crystal, space group, system, theory, remark, result
4H-SiC, P63mc, "oxygen–hydrogen defect pair (O_C–H_i), 4H polytype, charge 0, spin 1/2, on the quasi-cubic site of C, about C1 symmetry, nucleus: O with 2 Si at 1.64 to 1.65 Å, part of the defect, 2.61 Å from the atom with the most spin", r²SCAN on HSE06 geometries, this charge is never the stable one; in a test radical the isotropic part was over 25% off the all-electron value, isotropic ¹⁷O hyperfine coupling a -26.5 MHz; axial ¹⁷O hyperfine coupling b (A∥ = a + 2b) -7.35 MHz
m-HfO2, -, "interstitial iron (Fe_i), charge 0, spin 1, about C1 symmetry, nucleus: O with 4 Hf at 2.16 to 2.32 Å and 1 Fe at 2.41 Å, 2.41 Å from the atom with the most spin", DD-PBE0 on HSE06 geometries, -, isotropic ¹⁷O hyperfine coupling a -15.4 MHz; axial ¹⁷O hyperfine coupling b (A∥ = a + 2b) -3.28 MHz; net spin on the atom (in its Voronoi cell) 0.029 electrons
quartz (SiO2), P3221, "vacancy on the silicon sublattice (VSi), charge -1, spin 1/2, about C1 symmetry, nucleus: O with 2 Si at 1.61 Å, 2.5 Å from the atom with the most spin", HSE06, this charge is never the stable one, isotropic ¹⁷O hyperfine coupling a -19.1 MHz; axial ¹⁷O hyperfine coupling b (A∥ = a + 2b) -7.79 MHz; quadrupole coupling eQVzz/h of ¹⁷O -5.51 MHz; field-gradient asymmetry η 0.04; net spin on the atom (in its Voronoi cell) 0.041 electrons; net s spin on the atom (in its PAW sphere) 0.003 electrons
monoclinic ZrO2, P21/c, "Si on Zr's site, charge -1, spin 1/2, about C1 symmetry, nucleus: O with 1 Si at 1.69 Å and 2 Zr at 2.15 to 2.16 Å, 1.69 Å from the atom with the most spin", HSE06, -, isotropic ¹⁷O hyperfine coupling a -31.0 MHz; axial ¹⁷O hyperfine coupling b (A∥ = a + 2b) -8.07 MHz; quadrupole coupling eQVzz/h of ¹⁷O 2.42 MHz; field-gradient asymmetry η 0.87; net spin on the atom (in its Voronoi cell) 0.047 electrons; net s spin on the atom (in its PAW sphere) 0.004 electrons
ZrHfO4, Pc, "aluminum–vacancy defect pair (AlHf–VO), polar orthorhombic phase, Hf and Zr in alternate (001) planes, charge +2, spin 1/2, on the O site with 2 Hf and 2 Zr at a mean 2.19 Å, about C1 symmetry, nucleus: O with 1 Al at 1.94 Å, 1 Zr at 2.36 Å and 1 Hf at 2.50 Å, with the most spin", PBEsol on HSE06 geometries, -, isotropic ¹⁷O hyperfine coupling a -25.2 MHz; axial ¹⁷O hyperfine coupling b (A∥ = a + 2b) -88.4 MHz; quadrupole coupling eQVzz/h of ¹⁷O -8.74 MHz; net spin on the atom (in its Voronoi cell) 0.588 electrons
ZnGaInO4, P2/m, "rhodium on the gallium site (RhGa), Ga and Zn ordered in rows, charge +1, spin 1/2, about Cs symmetry, nucleus: O with 1 Ga at 1.89 Å, 1 Rh at 1.93 Å and 1 Zn at 2.06 Å, 1.93 Å from the atom with the most spin, mean of 2 alike", r²SCAN on HSE06 geometries, in a test radical the isotropic part was over 25% off the all-electron value, isotropic ¹⁷O hyperfine coupling a -49.8 MHz; axial ¹⁷O hyperfine coupling b (A∥ = a + 2b) -16.8 MHz
α-Al2O3, -, "copper on the aluminum site (CuAl), charge +1, spin 1/2, about C1 symmetry, nucleus: O with 3 Al at 1.85 to 1.97 Å and 1 Cu at 1.94 Å, 1.94 Å from the atom with the most spin", DD-PBE0 on HSE06 geometries, -, isotropic ¹⁷O hyperfine coupling a -47.6 MHz; axial ¹⁷O hyperfine coupling b (A∥ = a + 2b) -27.1 MHz; quadrupole coupling eQVzz/h of ¹⁷O -5.33 MHz; net spin on the atom (in its Voronoi cell) 0.152 electrons
Si2N2O, Cmc21, "vacancy of N, charge +2, spin 1/2, about C1 symmetry, nucleus: O with 2 Si at 1.59 to 1.67 Å, 3.64 Å from the atom with the most spin", HSE06, this charge is never the stable one, isotropic ¹⁷O hyperfine coupling a -42.8 MHz; axial ¹⁷O hyperfine coupling b (A∥ = a + 2b) -4.84 MHz; quadrupole coupling eQVzz/h of ¹⁷O -5.60 MHz; field-gradient asymmetry η 0.29; net spin on the atom (in its Voronoi cell) 0.037 electrons; net s spin on the atom (in its PAW sphere) 0.005 electrons